Relaxed structures from a DFT study of the gas-phase abstraction MoH2Cp2 + F → MoHCp2 + HF

They can include metastable forms and fragments. Learned potentials proposed many of the starting structures.

The products' complex (10 C, 1 F, 12 H and 1 Mo atoms, doublet), relaxed in ωB97X-D3(BJ):
24
pbc="F F F"
Mo 0.023 -0.232 -0.05
C -2.129 -0.855 0.043
H -2.519 -1.545 0.79
C -2.035 0.575 0.168
H -2.334 1.162 1.035
C -1.536 1.101 -1.068
H -1.365 2.148 -1.312
C -1.331 -0.002 -1.944
H -0.943 0.065 -2.959
C -1.694 -1.199 -1.273
H -1.631 -2.204 -1.689
C 0.662 -1 1.957
H 0.053 -1.671 2.561
C 0.626 0.438 1.979
H -0.026 1.051 2.599
C 1.636 0.926 1.087
H 1.885 1.967 0.887
C 2.288 -0.209 0.528
H 3.097 -0.175 -0.2
C 1.701 -1.388 1.057
H 1.985 -2.409 0.803
H 1.15 1.426 -1.578
H 0.976 -0.21 -1.443
F 1.46 2.238 -1.976

The reactants' complex (10 C, 1 F, 12 H and 1 Mo atoms, doublet), relaxed in ωB97X-D3(BJ):
24
pbc="F F F"
Mo -0.317 0.082 0.583
C 0.355 -2.205 0.688
H 0.966 -2.484 1.546
C 0.835 -1.906 -0.617
H 1.878 -1.91 -0.931
C -0.267 -1.506 -1.392
H -0.242 -1.18 -2.431
C -1.447 -1.596 -0.586
H -2.468 -1.45 -0.934
C -1.06 -2.079 0.701
H -1.719 -2.3 1.537
C 1.679 1.24 -0.613
H 2.587 0.728 -0.931
C 1.411 1.723 0.699
H 2.079 1.653 1.556
C 0.123 2.321 0.716
H -0.34 2.833 1.557
C -0.453 2.108 -0.574
H -1.41 2.495 -0.919
C 0.526 1.451 -1.386
H 0.386 1.166 -2.428
H -1.847 0.494 0.174
H -1.625 0.43 1.551
F 0.371 -0.108 2.436
